DFT results

magnesium aluminium oxide spinel (Fd$\bar{3}$m, No. 227), substitutional potassium on the aluminum site (K$_{\mathrm{Al}}$) by HSE06 => distance from the K atom to its nearest neighbour, O (charge -1) 2.26 Å, displacement of the K atom from the lattice site (charge -1) 0.12 Å, distance from the K atom to its nearest neighbour, O (charge -2) 2.33 Å, displacement of the K atom from the lattice site (charge -2) 0.01 Å
tetragonal BaTiO3 (P4mm), K on Ti's site by HSE06 (remark: the perfect host is probably unstable at 0 K; this charge state isn't settled) => distance from the K atom to its nearest neighbour, O (charge +1) 2.41 Å, displacement of the K atom from the lattice site (charge +1) 0.44 Å, distance from the K atom to its nearest neighbour, O (charge -3) 2.30 Å, displacement of the K atom from the lattice site (charge -3) 0.07 Å
bromellite (beryllium monoxide), potassium interstitial (K$_{\mathrm{i}}$) by DD-RSH-CAM => distance from the K atom to its nearest neighbour, O (charge +1) 2.10 Å